DFT results

We ran perturbation theory (r2SCAN) on Cd3 S2 Se1 in Fdd2 and found that its high-frequency dielectric constant ε∞ used in the AMSET calculation is 5.8.

We ran Ziman's formula (on r2SCAN's electron-phonon coupling, with PBEsol's spin-orbit correction) on Mo1 Pb1 Ti2 in P4/mmm and found that its phonon-limited TCR at 300 K (r2SCAN, including any SOC correction) is 0.374 % per K.